{"compound": "TaN", "system": "(11-20) film, about 7 Å thick, with V for the outermost Ta", "method": "LDA", "WF [eV]": 4.43}
{"compound": "WRh3 (0001)", "space_group": "P63/mmc", "system": "8.8 Å slab", "method": "GGA-PBE", "WF [eV]": 5.23}
{"compound": "Pb", "system": "thin (001)-oriented layer, about 7 Å thick, with bismuth in place of the outermost lead", "method": "GGA-PBEsol", "WF [eV]": 4.50}
{"compound": "D022 TiAl3 (100)", "system": "5.7 Å slab", "method": "r²SCAN", "WF [eV]": 4.44}
{"compound": "TiW7 (010)", "space_group": "Cmmm", "system": "4.5 Å slab", "method": "r²SCAN", "WF [eV]": 4.67}
{"compound": "PdNiB (100)", "space_group": "Pmn21", "system": "6.1 Å slab", "method": "GGA-PBE", "WF [eV]": 4.88}
{"compound": "HfTa2C3 (10-10)", "space_group": "P-3m1", "system": "5.5 Å slab", "method": "revPBE", "WF [eV]": 4.06}
{"compound": "Al3Ag (111)", "space_group": "Pm-3m", "system": "11.6 Å slab", "method": "GGA-PBE", "WF [eV]": 3.99}
{"compound": "Ta2NbCo9", "space_group": "P-3m1", "system": "(0001) surface, 12.6 Å film", "method": "GGA-PBE", "WF [eV]": 4.90}
{"compound": "MnFe2Ni3", "space_group": "P2/m", "system": "(001) surface, 18.2 Å film", "method": "GGA-PBE", "WF [eV]": 4.60}
{"compound": "B27 TiSi (100)", "system": "16.3 Å slab", "method": "GGA-PBE", "WF [eV]": 2.94}
{"compound": "PbZrS2F2", "system": "neutral Pb-on-Zr antisite in a sheet, supercell of 24 atoms", "method": "GGA-PBEsol", "remark": "doubtful", "WF [eV]": 7.00}
{"compound": "NbMoSe4", "space_group": "Pmmn", "system": "atomically thin sheet, 1-layer", "method": "PBE+D3(BJ)", "WF [eV]": 5.46}
{"compound": "MnP-type NiGe (100)", "system": "8.1 Å slab", "method": "GGA-PBE", "WF [eV]": 4.61}
{"compound": "body-centered cubic K (001)", "system": "7.8 Å slab", "method": "r²SCAN", "WF [eV]": 2.09, "experiment": "K (Im-3m): work function = 2.3 eV (approximate)"}
{"compound": "CoNiSi4", "space_group": "P4/mmm", "system": "(101) surface, 6.2 Å film", "method": "GGA-PBEsol", "WF [eV]": 5.05}
{"compound": "SbVSe4 (110)", "space_group": "Imma", "system": "5.2 Å slab", "method": "GGA-PBEsol", "WF [eV]": 4.79}
{"compound": "FeSi-type RuSi", "space_group": "P213", "system": "(001) surface, 9.5 Å film", "method": "HSE06", "WF [eV]": 4.82}
{"compound": "W2MoSi6", "space_group": "C222", "system": "(001) surface, 6.6 Å film", "method": "vdW-DF-C09", "WF [eV]": 4.32}
{"compound": "NbTe4 (110)", "space_group": "P4/mcc", "system": "9.4 Å slab", "method": "GGA-PBEsol", "WF [eV]": 4.13}
{"compound": "CoNiAs2 (11-20)", "space_group": "P-3m1", "system": "3.6 Å slab", "method": "GGA-PBE", "WF [eV]": 4.79}
{"compound": "Cu2Sb-type Mn2As (001)", "system": "6.3 Å slab", "method": "GGA-PBE", "WF [eV]": 3.79}
{"compound": "AgCuAl2", "system": "thin (110)-oriented layer, about 8 Å thick, with nickel in place of the outermost silver", "method": "GGA-PBE", "WF [eV]": 3.61}
{"compound": "Ni2Cu5 (100)", "space_group": "C2/m", "system": "12.3 Å slab", "method": "GGA-PBE", "WF [eV]": 4.57}